Calculated properties

| compound | space group | system | functional | result |
|---|---|---|---|---|
| CaCuGe2O6 | C2/c, monoclinic | - | r²SCAN+U | average Ca Bader charge 1.62 e; average Cu Bader charge 1.25 e; average Ge Bader charge 2.49 e; average O Bader charge -1.31 e |
| Zr9O2N4 | P-3c1, trigonal | - | HSE06 | theoretical E_gap 0.00 eV |
| Mg4Ir2SnSi | P-6m2, hexagonal | - | r2SCAN | electron occupation of the 5d subshell per iridium atom 8.5; Ir 5d-band center vs. EF (occupied states) -2.72 eV; electron occupation of the 5s subshell per tin atom 1.5; Sn 5s-band center vs. EF (occupied states) -8.26 eV; electron occupation of the 5p subshell per tin atom 3.4; Sn 5p-band center vs. EF (occupied states) -3.50 eV |
| Rb3CuCd2Cl9 | P-3m1, trigonal | - | r²SCAN+rVV10 | cell volume per atom 25.9 Å3/atom |
| MgAu5 | P-62m | - | r2SCAN | Au–Au nearest-neighbor distance 2.87 Å; shortest Mg–Au distance 2.90 Å |
| AgZn8Ga6 | R-3, rhombohedral | - | r2SCAN | ε2 at 3 eV excluding the intraband (Drude) term 8.7; ε2 at 5 eV excluding the intraband (Drude) term 2.0 |
| Ba3In2Ge3 | Cmcm | - | r2SCAN | cell volume per atom 31.0 Å3/atom |
| VSbF5 | C2/c, monoclinic | recoil-free γ-ray resonance absorption by antimony-121 | r2SCAN | isomer shift (IS) at the Sb site relative to InSb -7.41 mm/s; quadrupole coupling eQV_zz at the Sb site 9.98 mm/s; electric field gradient Vzz at Sb -22.8 ×10²¹ V/m²; Sb-site field-gradient asymmetry parameter 0.70 |